- Co diffusion along the Cu(111)/N-terminated TiN(111) coincidence interface, matched at 4:3 surface cells, rotated by 30°, TiN strained by -2.4% and -2.4%: DFT (PBEsol) (remark: the same calculation in r2SCAN missed its lab check; an idealized interface) Co_Cu–V_Cu pair migration barrier along [-101] 1.03 eV, Co_Cu–V_Cu pair migration barrier along [1-21] 1.03 eV
- Co diffusion along the coincidence interface of Cu(111) with N-terminated wurtzite AlN(000-1), matched at 13:9 surface cells, rotated by 13.9°, AlN strained by -2.2% and -2.2%: r2SCAN meta-GGA (remark: this method missed its lab check; an idealized interface; the cell's two interfaces act on each other across the thin layer) Co_Cu–V_Cu pair migration barrier along [-101] 1.33 eV, Co_Cu–V_Cu pair migration barrier along [1-21] 1.33 eV
- grain-boundary diffusion of Co along the Σ11 (332)[1-10] symmetric tilt boundary of fcc Cu: r2SCAN meta-GGA (remark: this method missed its lab check) Co_Cu–V_Cu pair migration barrier along [1-10] 0.76 eV, Co_Cu–V_Cu pair migration barrier along [11-3] 0.99 eV, diffusion barrier of the Co interstitial or interstitialcy along [1-10] 0.60 eV, diffusion barrier of the Co interstitial or interstitialcy along [11-3] 1.41 eV